Compound; Symmetry; Case; Theory; Heat of formation [eV per atom]; measured
SrCa3O4; C2/m, No. 12; -; r2SCAN; -3.13; -
α-strontium orthophosphate; -; -; r2SCAN+rVV10; -3.23; formation enthalpy -985.4 kcal/mol (298 K)
MgPd2Tl; Fm-3m; -; r2SCAN+rVV10; -0.46; -
ThCoSi3; I4mm; -; r2SCAN+rVV10; -0.66; -
KN3; R-3m; -; r2SCAN+rVV10; -0.20; KN3 (I4/mcm): formation enthalpy -0.33 kcal/mol
LuRhPd2; P4/mmm, No. 123; -; r2SCAN; -0.74; -
SrTh4Co3Ni; Pmmn, No. 59; -; r2SCAN+rVV10; -0.16; -
cesium magnesium trichloride; P6_3/mmc, No. 194; -; r2SCAN+rVV10; -2.35; -
ThRhP; P-6m2, No. 187; -; r2SCAN; -1.44; -
cubic tricesium hexafluoroaluminate; -; -; r2SCAN; -3.41; -
YTiO2N; Cc, No. 9; -; r2SCAN; -2.97; -
Er2Cu4P5; I4/mmm, No. 139; -; r2SCAN; -0.73; -
CaSc2S4; Fd-3m, No. 227; -; r2SCAN; -2.20; -
Rb4TiO4; C2/c, No. 15; -; r2SCAN; -2.21; -
KLaO2; R-3m; -; r2SCAN; -2.88; -
BaRu2Sb2; I4/mmm, No. 139; non-spin-polarized; r2SCAN; -0.53; -
PbZnF4; I4_1/a, No. 88; -; r2SCAN; -2.55; -
KCuSe; P63/mmc; -; r2SCAN; -0.81; -
SrPtP; I41md; -; r2SCAN; -1.23; -
Ra2CuO2I; R-3m, No. 166; -; r2SCAN+rVV10; -2.05; -
CuTa3O8; C2/c, No. 15; -; r2SCAN; -2.73; -
Ta2GaC MAX phase; P63/mmc; -; r2SCAN; -0.58; -
CdI2-type vanadium dichloride; -; -; r2SCAN+rVV10; -1.77; formation enthalpy -110 kcal/mol, or -1.59 eV/atom (CdI2 type, 298 K)
gudmundite (FeSbS); -; -; PBEsol; -0.49; -